m-hafnium oxide, nearest-neighbor Lu$_\text{Hf}$–W$_\text{Hf}$ pair, charge -1, spin 1, about C1 symmetry, nucleus: Hf with 7 O at 2.05 to 2.25 Å, 3.41 Å from the atom with the most spin / HSE06 / N↑ − N↓ in the atom's Voronoi cell: 0.004 electrons / d contribution to the site's PAW-sphere spin magnetisation: 0.003 electrons
4H-silicon carbide, nearest-neighbor S$_\text{C}$–F$_\text{i}$ pair, 4H polytype, charge 0, spin 1/2, on the hexagonal site of C, about Cs symmetry, nucleus: F with 3 Si at 1.88 to 1.95 Å, part of the defect, 4.38 Å from the atom with the most spin / HSE06 (remark: probably depends on the cell's size) / N↑ − N↓ in the atom's Voronoi cell: 0.004 electrons / l = 1 component of the spin population in the atom's PAW sphere: 0.001 electrons
monoclinic zirconia, Pt$_\text{Zr}$, charge +1, spin 1/2, about C1 symmetry, nucleus: Zr with 7 O at 2.03 to 2.38 Å, 2.38 Å from the atom with the most spin / PBEsol on HSE06 geometries / N↑ − N↓ in the atom's Voronoi cell: -0.004 electrons
zinc-blende GaAs in F-43m, Ga on As's site next to Te on As's site, charge 0, spin 1/2, about Cs symmetry, nucleus: Ga with 3 As at 2.45 to 2.47 Å and 1 Ga at 2.56 Å, 2.56 Å from the atom with the most spin / HSE06 / N↑ − N↓ in the atom's Voronoi cell: 0.231 electrons / local s-channel spin population (PAW-sphere projection): 0.034 electrons / l = 1 component of the spin population in the atom's PAW sphere: 0.167 electrons / d contribution to the site's PAW-sphere spin magnetisation: 0.012 electrons